DFT results

thermal ALD of Ir on Ir(111) from Ir(acac)(CO)2, then O2, then NH3, doses: 10 Pa for 2 s then 100 Pa for 10 s then 100 Pa for 10 s, with 5 s purges, acac: acetylacetonate; a mean-field microkinetic model on optB88-vdW//rev-vdW-DF2 (worse than guessing on published processes) (remark: this model missed its lab check; the model has no sink for the precursor's carbon, so any that stays limits growth; self-limited growth); net Ir growth per cycle (300 °C) 3.7 atoms/nm²